Relaxed structures from a DFT study of these cases:
- As on Ga's site with added H near the interface of Al2O3 on cation-terminated In0.5Ga0.5As(001)
- As on Ga's site near the interface of Al2O3 on cation-terminated In0.5Ga0.5As(001)

They can include metastable forms and reference structures, such as a clean host or a free molecule. Learned potentials proposed many of the starting structures, and made any amorphous part.

A periodic cell (Al58As49Ga27H3In28O98, charge -1), relaxed in r2SCAN:
263
Lattice="11.849 0 0 0 11.7451 0 0.4268 0.5867 31.418" pbc="T T T"
In 6.533 5.632 0.018
In 0.466 0.126 0.058
Ga 9.102 3.143 0.096
O 7.887 10.605 0.13
Ga 2.671 3.307 0.236
In 11.447 6.602 0.268
In 6.144 0.068 0.465
Ga 8.983 9.278 0.844
Ga 2.912 9.174 0.853
As 4.41 4.719 1.512
As 7.678 1.805 1.659
As 10.284 4.7 1.655
As 7.56 7.455 1.745
As 1.709 1.655 1.823
As 1.576 7.452 1.818
As 10.572 10.764 1.883
As 4.447 10.609 2.006
In 0.074 3.2 3.122
In 5.954 3.251 3.084
Ga 9.05 0.347 3.226
Ga 3.137 6.061 3.183
Ga 8.915 6.053 3.241
In 6.026 8.942 3.288
In 0.108 9.091 3.313
Ga 3.034 0.323 3.395
As 1.735 4.6 4.623
As 7.678 10.508 4.619
As 4.505 1.759 4.712
As 10.351 1.804 4.714
As 7.566 4.596 4.693
As 10.345 7.527 4.669
As 4.376 7.551 4.73
As 1.726 10.506 4.79
In 6.075 0.2 6.139
In 0.147 6.079 6.122
Ga 9.005 9.026 6.119
In 11.927 0.264 6.168
Ga 3.082 3.171 6.153
Ga 8.966 3.184 6.191
In 6.02 6.093 6.178
Ga 3.068 9.03 6.233
As 1.725 1.696 7.618
As 7.647 1.666 7.642
As 4.438 4.608 7.635
As 10.387 4.626 7.614
As 7.637 7.586 7.604
As 4.472 10.492 7.635
As 10.365 10.467 7.601
As 1.709 7.534 7.651
Ga 3.08 0.205 9.084
In 6.041 3.139 9.109
In 11.96 3.13 9.111
Ga 3.091 6.061 9.106
Ga 9.033 6.119 9.053
In 6.042 9.012 9.13
In 11.948 9.007 9.111
Ga 9.006 11.906 9.088
As 10.404 1.576 10.545
As 7.681 4.647 10.497
As 1.723 10.466 10.549
As 4.455 1.643 10.554
As 1.71 4.616 10.557
As 4.48 7.486 10.577
As 10.366 7.535 10.589
As 7.653 10.461 10.591
Ga 9.038 3.125 11.899
Ga 3.076 3.119 11.982
Ga 3.077 8.958 11.991
In 6.158 6.089 12.08
In 11.993 6.081 12.072
Ga 8.989 8.975 12.086
In 11.962 11.848 12.106
In 6.063 11.943 12.06
As 7.649 1.797 13.417
As 10.432 4.463 13.411
As 4.505 4.56 13.403
As 4.496 10.355 13.433
As 1.736 1.65 13.457
As 1.694 7.592 13.54
As 10.334 10.387 13.592
As 7.744 7.485 13.653
Ga 3.191 6.083 14.809
Ga 3.072 11.81 14.795
Ga 9.024 0.361 14.853
In 5.968 3.095 15.01
In 12.007 3.093 15.012
Ga 9.162 5.817 15.002
In 6.085 9.004 15.08
In 11.757 8.761 15.196
As 2.045 4.457 16.244
As 4.538 1.319 16.328
As 1.589 10.518 16.261
As 7.405 10.959 16.315
As 4.483 7.421 16.428
As 10.443 1.592 16.498
As 7.647 4.462 16.494
As 10.419 7.015 16.68
H 8.925 8.662 17.413
As 9.299 10.116 17.502
Ga 3.157 2.763 17.624
Ga 2.891 8.903 17.558
In 0.637 5.861 17.817
In 6.551 6.438 17.799
In 0.476 0.388 18.048
Ga 8.911 2.842 17.971
O 1.456 7.801 18.196
In 6.068 0.482 18.399
O 7.066 8.254 18.399
O 1.616 2.137 18.554
O 7.888 1.54 18.944
O 4.372 3.332 18.93
H 9.691 3.719 18.988
O 3.074 9.936 19.025
O 8.661 10.351 19.233
O 3.464 6.062 19.486
O 4.248 0.773 19.616
O 0.733 4.732 19.667
Al 4.64 4.85 19.747
Al 0.926 8.416 19.719
Al 7.153 9.328 19.71
O 6.166 5.766 19.807
O 5.813 10.475 19.774
O 11.296 9.341 19.863
Al 1.165 3.039 20.001
O 11.69 11.79 20.013
Al 4.053 10.824 20.127
Al 10.181 10.765 20.206
Al 4.358 2.292 20.587
O 11.839 7.147 20.651
Al 8.046 1.542 20.762
O 11.505 2.592 20.797
O 6.287 2.235 20.894
O 2.258 8.343 20.908
Al 3.166 6.869 20.952
O 9.623 0.61 21.149
O 2.594 3.006 21.053
Al 0.494 5.594 21.178
O 7.2 8.279 21.207
Al 6.241 6.748 21.318
O 4.768 4.06 21.365
O 8.581 3.179 21.489
Al 10.895 8.482 21.469
O 9.527 9.741 21.544
Al 11.464 0.942 21.651
O 3.212 10.666 21.796
Al 10.318 3.363 21.907
Al 6.719 3.752 21.885
O 2.16 5.709 21.929
O 7.389 11.997 21.942
O 4.597 6.993 21.968
O 4.314 1.265 22.191
O 10.972 5.004 22.164
O 1.282 0.99 22.397
Al 3.089 4.144 22.401
O 6.951 5.497 22.366
Al 2.159 9.303 22.406
O 9.82 7.491 22.509
Al 8.406 8.664 22.548
O 0.332 9.17 22.533
Al 6.006 1.149 22.592
Al 9.005 11.526 22.817
Al 2.895 12.14 22.826
O 10.887 11.544 23.09
O 11.042 2.401 23.225
O 6.54 2.762 23.345
Al 10.296 6.09 23.451
O 1.63 3.817 23.592
O 2.878 8.149 23.596
O 4.172 4.813 23.675
Al 1.085 2.128 23.79
Al 3.827 6.62 23.77
O 8.514 10.046 23.752
O 8.854 1.234 23.946
O 7.575 7.752 23.882
Al 11.85 10.328 23.853
Al 7.305 6.037 24.039
O 1.829 10.404 24.072
O 8.983 5.233 24.232
O 6.179 0.524 24.375
O 2.818 1.342 24.363
O 11.762 6.419 24.413
Al 7.346 1.839 24.587
Al 1.199 5.167 24.714
O 5.27 6.847 24.75
Al 10.34 1.715 24.866
Al 2.419 9.024 25.068
Al 8.172 8.986 25.146
O 12.117 1.508 25.223
Al 5.054 4.724 25.224
O 6.822 4.841 25.246
O 2.645 5.993 25.245
O 11.037 9.607 25.239
O 6.354 9.594 25.43
O 9.482 7.619 25.572
Al 8.558 4.181 25.699
Al 11.413 7.82 25.695
O 10.253 3.392 25.77
Al 6.09 11.283 25.845
Al 3.718 1.514 25.878
Al 5.405 8.196 25.904
O 4.644 3.084 25.951
O 7.836 2.566 26.068
O 1.261 8.356 26.192
O 3.736 8.804 26.201
O 9.77 0.535 26.26
O 1.048 4.35 26.294
O 4.59 11.854 26.545
O 8.607 9.741 26.732
Al 10.298 10.547 26.702
Al 0.763 1.089 26.829
O 4.551 5.402 26.904
Al 2.639 5.147 27.004
O 11.162 6.599 27.038
O 2.416 1.529 27.121
Al 11.436 3.698 27.075
Al 9.397 6.682 27.058
O 6.596 7.506 27.084
O 12.114 11.216 27.056
O 6.963 12.089 27.206
Al 8.48 1.307 27.349
O 8.75 5.069 27.252
Al 2.617 8.138 27.575
Al 4.876 3.703 27.718
O 11.569 2.103 27.861
O 1.941 6.493 27.971
Al 5.621 6.361 28.121
Al 7.653 8.86 28.056
O 3.121 3.85 28.198
O 10.847 9.476 28.209
Al 12.132 6.234 28.432
O 4.189 7.604 28.385
Al 5.437 12.151 28.355
O 4.933 2.134 28.46
O 8.836 2.686 28.53
O 6.294 4.64 28.461
O 8.885 7.481 28.479
O 6.091 9.734 28.476
Al 12.232 10.449 28.609
Al 8.037 4.237 28.711
O 11.77 4.524 28.677
O 1.981 9.564 28.674
Al 3.101 1.993 28.754
O 9.25 12.067 28.806
Al 10.565 1.442 29.211
O 3.736 11.938 29.152
Al 5.206 8.584 29.435
Al 10.021 8.495 29.462
O 8.47 9.521 29.536
O 11.461 7.204 29.672
O 11.76 11.801 29.711
O 6.186 7.124 29.751
Al 3.043 10.504 29.758
Al 8.089 11.18 29.784
O 6.54 12.066 29.832
O 1.734 2.155 29.908
Al 0.649 3.558 30.011
O 8.338 4.756 30.43
O 10.904 2.697 30.559
O 4.184 9.398 30.58
H 4.13 3.253 30.672
O 1.503 4.663 31.068
O 10.479 8.814 31.186
O 2.145 10.792 31.242

A periodic cell (Al58As49Ga27H3In28O98, charge -1), relaxed in r2SCAN:
263
Lattice="11.849 0 0 0 11.7451 0 0.4268 0.5867 31.418" pbc="T T T"
In 6.546 5.627 0.022
In 0.468 0.122 0.058
Ga 9.113 3.14 0.097
O 7.898 10.605 0.123
Ga 2.676 3.308 0.234
In 11.454 6.606 0.267
In 6.154 0.07 0.456
Ga 8.994 9.281 0.843
Ga 2.923 9.18 0.86
As 4.412 4.728 1.511
As 7.679 1.812 1.657
As 10.288 4.707 1.654
As 7.565 7.464 1.743
As 1.708 1.662 1.821
As 1.579 7.461 1.821
As 10.575 10.772 1.885
As 4.455 10.624 2.005
In 0.081 3.214 3.121
In 5.957 3.263 3.083
Ga 9.053 0.36 3.225
Ga 3.142 6.074 3.184
Ga 8.92 6.066 3.24
In 6.034 8.957 3.286
In 0.114 9.104 3.316
Ga 3.039 0.339 3.393
As 1.735 4.62 4.625
As 7.678 10.529 4.619
As 4.504 1.779 4.713
As 10.351 1.825 4.711
As 7.566 4.616 4.69
As 10.344 7.547 4.669
As 4.377 7.573 4.727
As 1.728 10.529 4.787
In 6.077 0.225 6.139
In 0.147 6.103 6.122
Ga 9.006 9.052 6.119
In 11.931 0.29 6.163
Ga 3.083 3.196 6.153
Ga 8.967 3.21 6.188
In 6.022 6.118 6.174
Ga 3.07 9.058 6.23
As 1.722 1.727 7.618
As 7.643 1.7 7.64
As 4.435 4.641 7.631
As 10.383 4.657 7.615
As 1.705 7.568 7.647
As 7.634 7.616 7.602
As 4.469 10.524 7.636
As 10.364 10.501 7.596
Ga 3.079 0.242 9.086
Ga 9.007 0.201 9.082
In 6.042 3.18 9.107
In 11.957 3.163 9.111
Ga 3.087 6.098 9.099
Ga 9.031 6.156 9.053
In 6.038 9.043 9.128
In 11.949 9.048 9.106
As 10.393 1.621 10.546
As 7.674 4.693 10.501
As 4.449 1.694 10.552
As 1.703 4.662 10.553
As 4.469 7.522 10.575
As 10.365 7.581 10.584
As 1.718 10.508 10.552
As 7.65 10.501 10.579
Ga 9.034 3.178 11.906
In 6.067 0.249 12.04
Ga 3.07 3.175 11.982
Ga 3.067 8.993 11.99
In 6.144 6.131 12.083
In 11.989 6.127 12.07
Ga 8.986 9.023 12.077
In 11.955 11.899 12.102
As 1.715 1.721 13.449
As 7.653 1.828 13.413
As 10.416 4.537 13.419
As 4.498 4.608 13.423
As 4.484 10.416 13.408
As 7.73 7.54 13.642
As 1.693 7.628 13.556
As 10.329 10.433 13.584
Ga 3.176 6.117 14.847
Ga 3.062 11.877 14.76
Ga 9.038 0.408 14.868
In 5.964 3.111 14.996
In 12.008 3.186 15.016
Ga 9.158 5.905 15.021
In 6.12 9.13 15.036
In 11.732 8.799 15.183
As 1.54 10.61 16.206
As 4.515 1.351 16.316
As 2.016 4.535 16.306
As 4.479 7.579 16.413
As 7.486 10.986 16.364
As 10.436 1.679 16.48
As 7.639 4.484 16.478
As 10.343 7.148 16.732
Ga 2.787 8.995 17.503
As 9.338 10.031 17.541
Ga 3.122 2.782 17.621
In 6.384 6.368 17.748
In 0.55 5.933 17.873
H 8.095 8.396 17.893
In 0.369 0.407 18.03
Ga 8.888 2.861 17.983
O 1.464 7.828 18.177
In 6.054 0.466 18.363
O 7.299 8.128 18.452
O 1.604 2.126 18.555
O 7.871 1.549 18.939
O 4.369 3.301 18.939
H 9.646 3.751 19.006
O 2.699 9.953 19.108
O 8.582 10.361 19.296
O 3.459 6.037 19.501
O 4.265 0.703 19.622
O 5.634 10.249 19.649
O 0.734 4.725 19.67
Al 1.108 8.611 19.697
Al 4.625 4.819 19.768
O 6.13 5.8 19.788
Al 7.136 9.345 19.763
O 11.359 9.374 19.856
Al 1.16 3.033 20.003
O 11.679 11.812 20.016
Al 3.927 10.761 20.101
Al 10.179 10.759 20.177
Al 4.358 2.253 20.585
O 11.947 7.189 20.608
Al 8.044 1.517 20.754
O 11.5 2.586 20.8
O 6.284 2.202 20.896
Al 3.176 6.829 20.98
O 2.344 8.33 20.971
O 2.601 2.989 21.051
O 9.614 0.596 21.157
Al 0.511 5.619 21.161
O 7.196 8.26 21.204
Al 6.239 6.725 21.34
O 4.783 4.036 21.373
Al 10.962 8.472 21.424
O 8.578 3.158 21.491
O 9.566 9.716 21.532
Al 11.457 0.935 21.651
O 3.195 10.66 21.81
Al 10.321 3.363 21.905
Al 6.725 3.713 21.891
O 2.169 5.681 21.95
O 7.371 11.942 21.911
O 4.607 6.955 21.998
O 10.99 5.005 22.143
O 4.312 1.251 22.192
O 1.277 0.981 22.403
Al 3.091 4.115 22.416
O 6.97 5.463 22.351
O 9.866 7.472 22.473
Al 8.453 8.634 22.53
O 0.36 9.161 22.538
Al 2.184 9.283 22.457
Al 6.005 1.113 22.588
Al 9.01 11.497 22.803
Al 2.892 12.137 22.83
O 10.889 11.532 23.099
O 11.034 2.394 23.227
O 6.54 2.726 23.346
Al 10.32 6.079 23.438
O 1.633 3.795 23.602
O 2.902 8.137 23.643
O 4.178 4.786 23.687
O 8.525 10.014 23.736
Al 1.079 2.114 23.794
Al 3.829 6.595 23.792
O 8.846 1.202 23.936
O 7.598 7.717 23.852
Al 11.856 10.312 23.854
Al 7.343 6.002 24.022
O 1.835 10.387 24.101
O 9.011 5.205 24.215
O 6.182 0.487 24.367
O 2.821 1.333 24.367
O 11.775 6.404 24.417
Al 7.344 1.806 24.589
Al 1.204 5.146 24.721
O 5.273 6.819 24.769
Al 10.338 1.684 24.856
Al 2.427 9.017 25.105
Al 8.175 8.958 25.132
O 12.115 1.483 25.222
Al 5.072 4.715 25.231
O 6.844 4.82 25.233
O 11.043 9.584 25.239
O 2.651 5.968 25.258
O 6.357 9.561 25.419
O 9.483 7.593 25.564
Al 8.572 4.156 25.693
Al 11.421 7.801 25.699
O 10.257 3.365 25.769
Al 6.092 11.252 25.841
Al 3.725 1.501 25.878
Al 5.405 8.172 25.915
O 4.66 3.068 25.955
O 7.842 2.543 26.064
O 1.264 8.337 26.215
O 3.744 8.787 26.236
O 9.77 0.511 26.253
O 1.049 4.329 26.3
O 4.593 11.834 26.539
O 8.606 9.716 26.721
Al 10.299 10.525 26.699
Al 0.766 1.068 26.827
O 4.56 5.384 26.915
Al 2.644 5.126 27.01
O 11.163 6.583 27.039
O 2.419 1.513 27.119
Al 11.436 3.675 27.076
Al 9.399 6.663 27.055
O 6.595 7.486 27.094
O 12.119 11.196 27.058
O 8.757 5.048 27.246
O 6.967 12.066 27.198
Al 8.484 1.286 27.345
Al 2.618 8.114 27.601
Al 4.884 3.683 27.722
O 11.573 2.082 27.861
O 1.941 6.468 27.982
Al 5.623 6.342 28.136
Al 7.651 8.841 28.052
O 3.127 3.828 28.2
O 10.844 9.461 28.208
Al 5.439 12.127 28.349
Al 12.13 6.214 28.436
O 4.186 7.575 28.413
O 4.937 2.112 28.459
O 8.842 2.666 28.529
O 6.301 4.622 28.47
O 8.887 7.465 28.475
O 6.085 9.719 28.466
Al 12.229 10.433 28.614
Al 8.046 4.221 28.711
O 11.765 4.505 28.677
O 1.977 9.543 28.691
Al 3.104 1.973 28.752
O 9.254 12.047 28.799
O 3.737 11.918 29.146
Al 10.565 1.428 29.211
Al 5.21 8.572 29.442
Al 10.019 8.48 29.46
O 8.464 9.504 29.533
O 11.456 7.188 29.673
O 11.759 11.786 29.714
O 6.199 7.117 29.756
Al 3.043 10.491 29.764
Al 8.093 11.165 29.78
O 6.543 12.048 29.826
O 1.739 2.141 29.908
Al 0.654 3.544 30.009
O 8.349 4.748 30.427
O 10.908 2.683 30.561
O 4.192 9.392 30.587
H 4.139 3.255 30.674
O 1.506 4.656 31.06
O 10.486 8.816 31.18
O 2.153 10.792 31.249

A periodic cell (Al58As49Ga27H3In28O98, net moment 1 μB), relaxed in r2SCAN:
263
Lattice="11.849 0 0 0 11.7451 0 0.4268 0.5867 31.418" pbc="T T T"
In 6.523 5.644 0.014
In 0.464 0.123 0.063
Ga 9.092 3.149 0.096
O 7.891 10.613 0.137
Ga 2.667 3.316 0.237
In 11.437 6.611 0.269
In 6.141 0.069 0.469
Ga 2.909 9.171 0.853
Ga 8.983 9.284 0.852
As 4.404 4.73 1.51
As 7.671 1.811 1.66
As 10.276 4.707 1.654
As 7.555 7.463 1.744
As 1.705 1.661 1.822
As 1.568 7.454 1.82
As 10.571 10.772 1.888
As 4.439 10.612 2.004
In 0.069 3.207 3.116
In 5.948 3.261 3.078
Ga 9.045 0.357 3.225
Ga 3.132 6.068 3.183
Ga 8.908 6.061 3.237
In 6.021 8.949 3.284
In 0.108 9.099 3.313
Ga 3.03 0.331 3.391
As 1.729 4.608 4.621
As 7.672 10.516 4.616
As 4.499 1.771 4.708
As 10.346 1.815 4.713
As 7.56 4.606 4.69
As 10.337 7.539 4.665
As 4.37 7.562 4.731
As 1.722 10.518 4.789
In 6.072 0.214 6.128
Ga 3.076 3.183 6.146
In 0.142 6.093 6.11
Ga 9 9.038 6.114
In 11.924 0.276 6.16
Ga 8.96 3.197 6.184
In 6.017 6.106 6.17
Ga 3.064 9.046 6.227
As 1.72 1.71 7.616
As 7.64 1.681 7.639
As 4.431 4.623 7.629
As 10.383 4.641 7.608
As 1.7 7.551 7.645
As 7.636 7.594 7.603
As 4.467 10.513 7.631
As 10.356 10.486 7.598
Ga 9.032 6.127 9.046
Ga 3.078 0.226 9.078
Ga 9.003 0.184 9.079
In 11.954 3.146 9.098
In 6.032 3.154 9.097
Ga 3.083 6.08 9.087
In 6.044 9.034 9.109
In 11.938 9.024 9.098
As 10.396 1.605 10.546
As 1.706 4.635 10.547
As 7.682 4.649 10.494
As 1.71 10.489 10.539
As 4.447 1.669 10.559
As 4.478 7.508 10.553
As 10.366 7.544 10.588
As 7.649 10.482 10.581
Ga 9.028 3.134 11.913
Ga 3.071 8.975 11.949
In 6.072 0.232 12.045
Ga 3.068 3.154 11.978
In 6.154 6.107 12.039
In 11.992 6.083 12.065
Ga 8.987 8.994 12.057
In 11.967 11.891 12.091
As 10.403 4.499 13.43
As 4.525 4.585 13.395
As 4.463 10.399 13.387
As 1.709 1.715 13.472
As 7.657 1.795 13.451
As 1.719 7.601 13.515
As 7.713 7.523 13.625
As 10.328 10.415 13.561
Ga 3.221 6.107 14.798
Ga 3.075 11.871 14.759
Ga 9.01 0.321 14.881
In 5.981 3.127 15.014
Ga 9.099 5.88 14.98
In 6.037 9.044 14.999
In 11.91 3.082 15.052
In 11.8 8.836 15.105
As 2.082 4.397 16.177
As 1.577 10.591 16.225
As 4.576 1.303 16.315
As 7.412 10.879 16.33
As 4.474 7.497 16.447
As 7.653 4.507 16.512
As 10.842 6.769 16.467
As 10.4 1.538 16.552
H 9.924 7.54 17.402
Ga 2.89 9.043 17.535
As 9.217 9.841 17.48
Ga 3.173 2.701 17.618
In 6.563 6.513 17.771
Ga 8.9 2.849 17.997
In 0.48 0.384 18.08
In 1.431 5.826 18.121
O 1.484 7.895 18.197
In 6.099 0.438 18.377
O 7.384 8.238 18.371
O 1.627 2.129 18.579
O 4.338 3.36 18.926
O 7.861 1.552 18.955
H 9.666 3.723 19.022
O 2.998 10.043 19.033
O 8.673 10.372 19.185
O 3.289 6.024 19.489
O 4.323 0.779 19.629
Al 4.587 4.873 19.744
Al 0.933 8.479 19.731
Al 7.202 9.315 19.701
O 5.793 10.382 19.709
O 0.751 4.695 19.757
O 6.033 5.899 19.761
O 11.276 9.346 19.84
O 11.687 11.789 20.036
Al 1.165 2.994 20.055
Al 4.063 10.836 20.136
Al 10.166 10.777 20.196
Al 4.38 2.308 20.598
O 11.879 7.16 20.647
Al 8.025 1.555 20.77
O 11.484 2.582 20.815
O 6.282 2.279 20.912
O 2.277 8.38 20.902
Al 3.113 6.877 21.004
O 9.598 0.608 21.146
O 2.605 2.984 21.079
Al 0.463 5.6 21.234
O 7.182 8.279 21.197
Al 6.21 6.767 21.328
O 4.744 4.102 21.353
O 8.571 3.185 21.511
Al 10.887 8.484 21.455
O 9.502 9.727 21.507
Al 11.442 0.938 21.678
O 3.227 10.681 21.805
Al 10.305 3.363 21.932
Al 6.732 3.757 21.92
O 7.36 12.004 21.934
O 2.137 5.713 21.973
O 4.565 6.978 21.956
O 4.312 1.284 22.199
O 10.939 5.011 22.191
O 1.269 0.987 22.407
Al 3.076 4.135 22.424
O 6.931 5.51 22.355
Al 2.16 9.325 22.419
O 9.819 7.495 22.497
Al 8.4 8.663 22.539
O 0.327 9.186 22.507
Al 5.995 1.154 22.621
Al 8.982 11.537 22.82
Al 2.893 12.156 22.828
O 10.864 11.533 23.082
O 11.028 2.388 23.235
O 6.525 2.767 23.372
Al 10.257 6.108 23.482
O 1.611 3.811 23.598
O 2.869 8.146 23.591
O 4.165 4.796 23.692
O 8.509 10.047 23.736
Al 1.075 2.12 23.808
Al 3.802 6.606 23.811
Al 11.835 10.324 23.849
O 8.837 1.239 23.949
O 7.576 7.758 23.868
Al 7.24 6.058 24.055
O 1.817 10.396 24.067
O 8.94 5.243 24.236
O 6.17 0.52 24.385
O 2.807 1.338 24.372
O 11.747 6.422 24.415
Al 7.334 1.835 24.613
Al 1.178 5.167 24.721
O 5.289 6.864 24.715
Al 10.322 1.719 24.884
Al 2.409 9.019 25.069
Al 8.168 8.99 25.138
O 12.101 1.5 25.233
Al 5.046 4.653 25.231
O 6.798 4.828 25.248
O 2.629 5.999 25.237
O 11.027 9.606 25.235
O 6.352 9.593 25.419
O 9.477 7.614 25.56
Al 8.541 4.188 25.702
Al 11.405 7.822 25.703
O 10.243 3.402 25.768
Al 3.702 1.485 25.895
Al 5.403 8.198 25.896
Al 6.082 11.274 25.857
O 4.641 3.042 25.963
O 7.831 2.571 26.081
O 1.251 8.356 26.193
O 3.73 8.788 26.192
O 9.754 0.537 26.263
O 1.041 4.346 26.296
O 4.575 11.828 26.552
O 8.598 9.74 26.725
Al 10.288 10.548 26.706
Al 0.746 1.084 26.841
O 4.538 5.382 26.883
Al 2.629 5.138 27.012
O 11.151 6.598 27.039
O 2.402 1.516 27.132
Al 11.424 3.7 27.081
Al 9.386 6.683 27.056
O 6.589 7.498 27.07
O 12.099 11.211 27.058
O 6.952 12.092 27.208
O 8.734 5.073 27.253
Al 8.469 1.309 27.365
Al 2.608 8.132 27.576
Al 4.866 3.688 27.732
O 11.553 2.103 27.863
O 1.928 6.489 27.968
Al 5.612 6.354 28.109
Al 7.639 8.861 28.053
O 3.113 3.841 28.2
O 10.834 9.473 28.208
Al 12.12 6.234 28.438
O 4.18 7.588 28.377
Al 5.427 12.133 28.367
O 4.922 2.119 28.47
O 8.82 2.689 28.539
O 6.278 4.636 28.459
O 8.873 7.486 28.473
O 6.068 9.729 28.453
Al 12.22 10.443 28.613
Al 8.024 4.241 28.716
O 11.762 4.523 28.68
O 1.97 9.556 28.671
Al 3.091 1.98 28.766
O 9.245 12.068 28.81
Al 10.561 1.44 29.223
O 3.724 11.927 29.159
Al 5.195 8.578 29.426
Al 10.006 8.496 29.463
O 8.451 9.522 29.533
O 6.184 7.125 29.736
O 11.445 7.205 29.673
O 11.755 11.798 29.713
Al 3.03 10.493 29.761
Al 8.09 11.182 29.795
O 6.533 12.051 29.837
O 1.721 2.153 29.913
Al 0.641 3.559 30.018
O 8.326 4.763 30.432
O 10.895 2.7 30.563
O 4.174 9.387 30.576
H 4.123 3.259 30.671
O 1.498 4.667 31.068
O 10.471 8.824 31.183
O 2.134 10.782 31.244
